Task: estimate the DFT (PBEsol) result for PtTe2 (space group P-3m1) (+2% biaxial strain in the (0001) plane, other dimensions held).
Answer: density of states within about 0.2 eV of the Fermi level 0.428 states/eV per atom, mean Fermi velocity 5.320 10⁵ m/s, energy relative to the unstrained cell 12.00 meV/atom and mean in-plane stress, positive in tension 4.021 GPa